Simulation summary

Crystal  Symmetry  Case  Theory  Remark  Result
Cd4Zn4Se7Te  Pmm2, no. 25  shear strain of +1.5% between the [001] and [100] directions  N12-SX  -  calculated band gap 1.63 eV
SnGeSi7C3  Cm  -1.5% biaxial strain in the (001) plane  r2SCAN meta-GGA  -  lattice constant a 13.29 Å; cell parameter along the b axis 3.388 Å; lattice constant c 8.475 Å; calculated density 3.808 g/cm³; mean nearest-neighbour distance 2.037 Å; shortest C–neighbor distance in the first coordination shell 1.862 Å
CaCoGe  P4/nmm  -  HSE06 hybrid DFT  -  average volume per atom 18.9 Å³/atom
BaIn3  Pm-3m, no. 221  -  DFT-LDA  -  VRH Poisson's ratio 0.250; longitudinal sound velocity vl (polycrystalline) 3.248 km s⁻¹; isotropic aggregate VS 1.875 km s⁻¹; Debye temperature from elastic wave velocities 203.2 K
Cu2CdSiTe4  Ama2, no. 40  shear strain of +4.5% between the [100] and [010] directions  HSE06 hybrid DFT  -  calculated Eg (direct) 1.220 eV; directionally averaged hole effective mass (harmonic mean) 0.262 m_e; energy relative to the unstrained structure 2.751 meV per atom; τ 0.689 GPa
BaSrP2O6  Cm  -  HSE06 hybrid DFT  -  calculated band gap 1.43 eV
Pt4CuZn3  I4/mmm, no. 139  (110) biaxial strain, ε = -1.5%  PET-OMat-S (machine-learned potential)  -  energy relative to the unstrained structure 5.414 meV per atom; average in-plane normal stress (+ tensile, − compressive) -4.064 GPa
Mg2HgZnS4  P3m1, no. 156  -  MACE-MPA-0 (machine-learned potential)  -  Hill shear modulus 20.10 GPa; aggregate Young's modulus Y (VRH) 53.86 GPa; C11 83.95 GPa; C12 45.15 GPa; C13 37.98 GPa; C33 94.43 GPa
YAlTa2O8  P2, no. 3  -  DFT (PBEsol)  -  directionally averaged hole effective mass (harmonic mean) 1.919 m_e; median ħω of optical transitions 8.257 eV
CaPbTl2Se2I2  R3m, no. 160  -  r2SCAN+rVV10  -  calculated density 6.462 g/cm³; mean nearest-neighbour distance 3.089 Å; lattice constant a 4.380 Å; lattice constant c 49.54 Å; average of the 3 shortest interatomic distances from the I site 3.281 Å
CdHg5S5Se  P3m1, no. 156  -  r2SCAN meta-GGA  -  average volume per atom 26.6 Å³/atom
LiAsO2  P4/nmm, no. 129  -  r2SCAN+D3(BJ)  doubtful  directionally averaged hole effective mass (harmonic mean) 0.423 m_e
Mo2CoPt2CuAl2  P-4m2, no. 115  constrained to the Ti2CoPt2CuAl2 lattice  N12  -  magnetization M 0.15 Bohr magnetons per atom
In4AlP3As2  I-4m2, no. 119  -  DFT (PBEsol)  -  incompressibility 65 GPa
Ti2Cu2GeSiSb2  P-4m2, no. 115  constrained to the Zr2Cu2GeSiSb2 lattice  r2SCAN meta-GGA  -  C33 87.82 GPa; C44 37.51 GPa; VRH Poisson's ratio 0.270; longitudinal sound velocity vl (polycrystalline) 4.302 km s⁻¹; isotropic aggregate VS 2.415 km s⁻¹; Debye temperature from elastic wave velocities 302.3 K
ScSb3Se4Te2  Cm, no. 8  under uniaxial strain of -3% in the [010] direction  HSE06+D3  -  calculated band gap 0.94 eV
V7Ir  I4/mmm, no. 139  -  r2SCAN meta-GGA  -  density of states within about 0.2 eV of the Fermi energy 0.882 states/eV per atom
CsKNa2Hg4P4  I4mm, no. 107  -  N12  -  formation energy from the elements -0.02 eV/atom
NaNCO  Cmcm, no. 63  -  r2SCAN+rVV10  -  average volume per atom 13.8 Å³/atom
Sc5GaN6  P4/mmm, no. 123  -  DFT (PBEsol)  -  formation energy from the elements -1.74 eV/atom
Ni9InSn2  P4/mmm, no. 123  -  MACE-MPA-0 (machine-learned potential)  -  formation energy from the elements -0.14 eV/atom
2H-Ge  -  shear strain of +1.5% between the [0001] and [1-100] directions  DFT-LDA  -  calculated band gap 0.00 eV
CaK2Se2  P-3m1  +1.6% biaxial strain in the (10-10) plane  r2SCAN meta-GGA  -  electron effective mass m* 0.28 m_e
As3SeS2Cl3  P1, no. 1  P1 site ordering, fraction of unlike pairs = 40%  DFT-LDA  -  density of states within about 0.4 eV of the Fermi energy 0.290 states/eV per atom